DFT results

A (11-20)-oriented surface of LuAlO3 (LuAP) [No. 161] (slab thickness = 10.5 Å) was studied in DFT-PBE, where its γ_surf equals 1.28 J m-2.
the Ru2ZnGe(110) surface [No. 123] (slab thickness = 8.4 Å) was studied in vdW-DF-cx (remark: doubtful: it includes the strain energy of another functional's geometry), where its γ_surf equals 2.04 J m-2.
Within AM05, the (010) surface of C54 TiSi2 [Fddd] (10.2 Å film) (remark: doubtful: it includes the strain energy of another functional's geometry) is found to have a γ_surf of 2.31 J m-2.
The (001) surface of Fe [Fm-3m] (3.4 Å film) was studied in DFT-PBEsol (remark: doubtful), where its γ_surf equals 2.84 J m-2. In experiments on Fe (phase not stated), the mean surface energy is 2.1 J/m² (generally measured just below melting point).
Within DFT-PBEsol, the RhCu2(001) surface [No. 139] (slab thickness = 5.5 Å) is found to have a γ_surf of 2.23 J m-2.
the InGaAlN3(001) surface [No. 4] (slab thickness = 9.8 Å) was studied in SCAN (remark: doubtful: it includes the strain energy of another functional's geometry), where its γ_surf equals 2.20 J m-2.
Within DFT-PBEsol, the ordered Ta0.5Nb0.5(100) surface [No. 65] (slab thickness = 9.8 Å) is found to have a γ_surf of 2.65 J m-2.
the HfSiTe4(110) surface [No. 36] (slab thickness = 3.8 Å) was studied in DFT-PBE, where its γ_surf equals 0.30 J m-2.
Within EAM (force field), the Cu2Al3(010) surface [No. 12] (slab thickness = 13.1 Å) is found to have a γ_surf of 1.39 J m-2.
the ZrTi2N3(110) surface [No. 139] (slab thickness = 6.5 Å) was studied in DFT-PBE (remark: doubtful: it includes the strain energy of another functional's geometry), where its γ_surf equals 1.17 J m-2.
The (010) surface of HfWO4 [Cmmm] (6.9 Å film) was studied in DFT (r2SCAN), where its γ_surf equals 0.99 J m-2.
Within DFT-PBEsol, a (010)-oriented surface of TcO2 (technetium dioxide) [No. 14] (slab thickness = 4.8 Å) is found to have a γ_surf of 1.75 J m-2.